First-principles data

Task: estimate the r2SCAN result for sodium rhenium oxide (Na3Re4O12) (Im-3).
Answer: density ρ 7.57 g/cm^3, ΔE vs. competing phases 25 meV/atom, E_coh 5.41 eV/atom and N(EF) 0.33 per eV per atom

Task: estimate the r2SCAN result for the (10-10) surface of Zr2CN (P63/mmc).
Answer: vacuum work function 3.18 eV

Q: What does r2SCAN give for aluminum chromium zirconium nitride (Al3CrZr24N32) (P-3m1)?
A: The hyperbolic bandwidth is 0.04 eV, the CIE 1976 a,b chroma is 16, the lightness index L* is 63, the CIELAB a* is 1, the b* is 16 and the smallest eigenvalue of the plasma frequency tensor is 1.10 eV.

Task: estimate the r2SCAN result for CaDy3CrMn3B16 (Pm).
Answer: elastic shear modulus 197 GPa and Young's modulus 437 GPa